Compound; Symmetry; System; Theory; Remark; Result
CoNiPdPt3Si6; No. 6; -; optB86b-vdW; -; density of states N(E) averaged over approximately E_F ± 0.4 eV 0.168 states/eV per atom
Al3In2P3Sb2; No. 160; Cd atom occupying an In lattice site (Cd_In) (next to 1 P and 3 Sb), substituted fraction x = 1/8; r²SCAN; -; "cell length a 4.145 Å; c-axis lattice parameter 52.02 Å; mean dopant–neighbour distance over the 4 closest atoms 2.669 Å; volumetric strain based on volume per atom -0.685 %"
Fe3Al2; Fdd2; (010) surface, 9.2 Å film; PBEsol+DMFT; -; computed band gap E_g 0.0 eV
Y2Pt9Ag; P4/mmm; neutral Pt vacancy (site 4 of 4), 24-atom cell; HSE; -; density of states N(E) averaged over approximately E_F ± 0.4 eV 0.596 states/eV per atom
Br2NbS2; -; Te atom occupying a Br lattice site (Te_Br) in a sheet, substituted fraction x = 1/12; HSE; doubtful; VBM depth below vacuum 6.1 eV
cubic Ge2In2O7; -; Mn atom occupying a Ge lattice site (Mn_Ge), substituted fraction x = 1/8; r²SCAN; -; "net μ_spin per cell 3 μ_B; maximum local spin moment 2.660 μ_B"
IrRh2Zn3Zr3; No. 157; neutral Rh vacancy (V_Rh), supercell size: 27 atoms; GGA-PBEsol; -; density of states N(E) averaged over approximately E_F ± 0.4 eV 0.741 states/eV per atom
Sn2SSe; Pmc21; sheet, 2 layers; HSE06@PBE; -; computed band gap E_g 1.3 eV